DFT results

cubic perovskite LaGaO3, pressurized to 4 GPa / GW (G₀W₀@PBE) / calculated band gap: 4.59 eV; vs observed: LaGaO3 (orthorhombic perovskite, Pnma) at ambient pressure: band gap = 4.4 eV